Simulation summary

Within PET-OMat-S (machine-learned potential), Mg2SeTe (R-3m, No. 166) (uniaxial strain ε = +0.5% along [1-100]) is found to have a lowest optical-branch frequency at the BZ center (negative for an imaginary mode) of 69.29 1/cm, a κ_l,avg (300 K) of 2.105 W/(m·K), a lattice thermal conductivity κ_⊥ (normal to c) at 300 K of 2.009 W/(m·K), a c-axis phonon thermal conductivity κ_ph at T = 300 K of 2.297 W/(m·K) and an average κ_L at 300 K (isotopically pure) of 2.125 W/(m·K).
Ag2ZnVTe4 (I-4) was studied in r²SCAN, where its lowest optical-branch frequency at the BZ center (negative for an imaginary mode) equals 33.13 1/cm.
ilmenite CdSnO3 (R-3) was studied in r²SCAN, where its lowest optical-branch frequency at the BZ center (negative for an imaginary mode) equals 108.7 1/cm, its κ_l,avg (300 K) equals 8.410 W/(m·K), its lattice thermal conductivity κ_⊥ (normal to c) at 300 K equals 9.359 W/(m·K), its c-axis phonon thermal conductivity κ_ph at T = 300 K equals 6.513 W/(m·K) and its average κ_L at 300 K (isotopically pure) equals 8.537 W/(m·K).
Cu8Co (I4/mmm, No. 139) was studied in r²SCAN, where its lowest optical-branch frequency at the BZ center (negative for an imaginary mode) equals 143.4 1/cm.